First-principles data

AlBP2 (space group Cm) | PBEsol | shortest interatomic distance: 1.872 angstrom
ZnTa2S4 (space group P-3m1, No. 164), 2D slab, layer number N = 1 | LDA | cleavage energy E_cl: 0.32 J m-2
ZnMgCl4 (space group P-4m2, No. 115), Au incorporated on the Mg sublattice, 1 in every 4 substituted | HSE06 | theoretical width of the largest electronic gap close to E_F: 2.957 eV | theoretical gap between the highest occupied and lowest unoccupied levels: 1.274 eV | total magnetic moment per cell: 1 μB | max. atomic spin moment m_s: 0.482 μB
Cd3Hg2S4Se (space group Cm), neutral Se-on-S antisite (site 3 of 4), 30-atom cell, from the pure elements | SevenNet-0 (machine-learned potential) | formation enthalpy: -0.10 eV
AlCuCoTi (space group Pmm2, No. 25) | EAM (force field) (remark: doubtful: it relaxed to a cell whose proportions differ from the given one's by over 8%) | bulk modulus: 102 GPa
B6P5N (space group Cm, No. 8), neutral P vacancy (site 3 of 3), 36-atom supercell | PBEsol (remark: doubtful: the moment doesn't fit the electron count, so bands are partly filled on this k-mesh) | total magnetic moment per cell: 0.884 μB | max. atomic spin moment m_s: 0.088 μB
GeSi5P2N6 (space group Pm) | PET-OMat-S (machine-learned potential) | formation enthalpy: -0.60 eV per atom
WB (space group C2/c), neutral B interstitial, 32-atom cell, B-rich | LDA (remark: doubtful) | formation enthalpy: 4.51 eV